First-principles data

formula & space group & system & theory & remark & result \\
\hline
Al$_{2}$GeTe$_{4}$ & No. 82 & conduction electrons & r2SCAN + SOC & The undoped crystal's own electrons and holes change the coefficient by 10 μV/K or more up to 10¹⁸ per cm³ at 600 K and up to 10¹⁹ at 900 K, and the second set's often at heavier doping and lower temperature too. Those values hang on the gap, and on giving electrons and holes the same relaxation time. r2SCAN usually makes a gap too narrow. HSE06 gives these bands a gap of 0.88 eV & maximum S²σ/τ at 300 K 6.3 ×10¹⁰ W/(m K² s); maximum S²σ/τ at 600 K 21 ×10¹⁰ W/(m K² s); maximum S²σ/τ at 900 K 40 ×10¹⁰ W/(m K² s) \\
Ca2ScSbO6 & P21/c & at 300 K & r2SCAN meta-GGA & - & lattice thermal conductivity κ$_{L}$ of an individual 100 nm crystallite along the a axis 4.5 W m-1 K-1; b-axis lattice thermal conductivity of a single 100 nm grain 4.6 W m-1 K-1; c-axis κ$_{ph}$ within one 100 nm crystallite 4.9 W m-1 K-1 \\
Sn$_{2}$Mg$_{2}$As$_{3}$P & No. 5 & - & r2SCAN and r2SCAN+rVV10 & signs depend on the cell's orientation & EO coefficient r61 -2.68 pm/V; EO coefficient r43 2.62 pm/V; EO coefficient r12 -2.55 pm/V; EO coefficient r32 2.50 pm/V; EO coefficient r41 2.46 pm/V; EO coefficient r63 2.27 pm/V \\
AlBiBr$_{6}$ & No. 2 & - & r2SCAN+rVV10 & - & vibrational free energy at 50 K 22 meV/atom; vibrational free energy at 100 K 13 meV/atom; vibrational free energy at 200 K -18 meV/atom; vibrational free energy at 298 K -59 meV/atom; vibrational free energy at 600 K -231 meV/atom; vibrational free energy at 1000 K -519 meV/atom \\
B20 MnGe & - & T/K = 300 & r2SCAN meta-GGA & - & median mean free path of heat-carrying phonons 30 nm; median heat-carrier speed 2.5 km/s; τ$_{median}$ of heat-conducting phonons 8.6 ps \\
SnPO$_{4}$ & No. 12 & - & r2SCAN meta-GGA & has imaginary modes; without LO-TO splitting & maximum zone-center phonon frequency (no LO-TO splitting) 1185 1/cm \\
W2O3I4 & P2/m & - & r2SCAN+U+rVV10 & has imaginary modes; may be too low, without LO-TO splitting & ω$_{max}$ 898 1/cm \\
SnS & Cmcm & - & HSE06 + SOC & - & Seebeck coefficient S of the undoped material at 900 K -379 μV K⁻¹ \\
L12 Cu3Al & Pm-3m & - & r2SCAN meta-GGA & - & plasma frequency 9.0 eV; rms Fermi velocity 1.15 ×10⁶ m/s; D(E$_{F}$) including both spins 0.28 per eV per atom; λ 0.28; electron–phonon transport coupling constant λ$_{tr}$ 0.30; λ$_{tr}$-weighted median phonon energy 17 meV \\
ZnSr$_{2}$AsP & No. 36 & - & r2SCAN+rVV10 and r2SCAN & - & maximum longitudinal piezoelectric modulus e 0.96 C m⁻²; maximum d$_{33}$ over all directions 62.7 pC/N; largest shear piezoelectric strain coefficient 117 pC/N; absolute hydrostatic piezoelectric constant d$_{h}$ 7.8 pC/N; maximum g$_{33}$ over all directions 178 mV m/N; (k_t²)_max 8.0 % \\
NbFeO$_{3}$F & No. 11 & T/K = 300 & r2SCAN+U & - & phonon thermal conductivity 2.9 W m-1 K-1; lattice thermal conductivity κ$_{pure}$ of isotopically pure material 2.9 W m-1 K-1; lattice thermal conductivity κ$_{L}$ for 100 nm grains 2.4 W m-1 K-1; thermal diffusivity due to phonons 1.1 mm²/s; volumetric specific heat at constant volume 2.61 MJ/(m³ K); C$_{v}$-weighted anharmonic phonon linewidth as % of frequency 5.8 \\
IrZnBa$_{2}$O$_{6}$ & No. 225 & - & r2SCAN meta-GGA & - & ω$_{max}$ 732 1/cm; ⟨ω$_{ph}$⟩ 287 1/cm; Debye temperature from the first moment of the phonon density of states 551 K; max. phononic bandgap width 69 1/cm; zero-point energy correction 53.4 meV/atom; specific heat c$_{v}$ at 298 K 0.329 J/g·K \\